We ran PBE+D3(BJ) on a 2D slab of Cl2N2TiZr in Pmm2 (2 layers) and found that its mean electron mass is 0.33 electron masses.